First-principles data

Task: estimate the r2SCAN+rVV10 on rev-vdW-DF2 geometries result for an ordered monolayer of the amine C12H27N (R-NH2 → RNH2*, R = dodecyl) on bare Ag(111) (5.56 molecules per nm², 2 per cell) (remark: this kind of calculation missed its lab check; such changes were mostly too negative; not every molecule is bonded to the surface).
Answer: work function shift relative to the uncoated surface -1.75 eV

Q: What does r2SCAN+rVV10 on rev-vdW-DF2 geometries give for an ordered monolayer of the sulfonic acid C12H26O3S (R-SO3H → RSO3* + ½ H2, R = dodecyl) on bare Ni(111) surface (3.21 molecules per square nanometre, with 1 in the computational cell) (remark: this kind of calculation missed its lab check; such changes were mostly too negative)?
A: The work function shift relative to the uncoated surface is 0.16 eV.